MS0 predicts that tetragonal IrNi₂Ge (P4/mmm) has a density of electronic states g(E) within roughly 0.4 eV on either side of the Fermi level of 0.703 states/eV per atom.
DFT (PBEsol) predicts that the (100) surface of InGa4AsSb4 (Imm2) (4.3 Å film) has a γ_surf of 0.46 J/m2.
PBEsol+D3(BJ) predicts that the (010) monoclinic LaSbP₂ surface (Cm) (thickness t = 15.9 Å) (remark: doubtful: it includes the strain energy of another functional's geometry) has a γ_surf of 1.31 J/m2.
HSE06 hybrid DFT gives substitutional Fe on the Zr site (Fe(Zr)) in tetragonal zirconium monosulfide (ZrS) (P4/nmm) (on 1 of 16 sublattice sites) (remark: doubtful) a total spin magnetic moment of the cell of 2.938 μB.
HSE06 hybrid DFT predicts that a thin film exposing the (110) face of MgIr₈ (roughly 12 Å in thickness, corresponding to a {100} face of the cubic parent) has a work function Φ of 5.45 eV.
MACE-MPA-0+D3(BJ) (machine-learned potential) predicts that rhombohedral ScCuOS (R3̄m) has a volume of 13.3 Å3/atom.
DFT (PBEsol) gives hexagonal Sr₅As₃ (P6₃/mcm) a density of electronic states g(E) within roughly 0.4 eV on either side of the Fermi level of 0.271 states/eV per atom.
HSE06 hybrid DFT predicts that substitutional Mg on the Ge site (Mg(Ge)) in chalcopyrite cadmium germanium arsenide (Mg doping level: 10%) (remark: doubtful) has a total spin magnetic moment of the cell of 2 μB.